DFT results

monoclinic HfO₂, Ti substitutional on Hf complexed with a S substitutional on O, charge -1, spin 1/2, on the O site with 3 Hf at a mean 2.08 Å, about C1 symmetry, nucleus: O with 3 Hf at 2.04 to 2.12 Å, 2.97 Å from the atom with the most spin
functional: HSE06
N_p↑ − N_p↓ in the atom's PAW sphere: 0.005 electrons

wurtzite AlN (P6₃mc), Zn substitutional on Al complexed with a Hf substitutional on Al, charge -1, spin 1/2, about Cs symmetry, nucleus: N with 4 Al at 1.87 to 1.90 Å, 3.55 Å from the atom with the most spin
functional: HSE06
N_p↑ − N_p↓ in the atom's PAW sphere: 0.018 electrons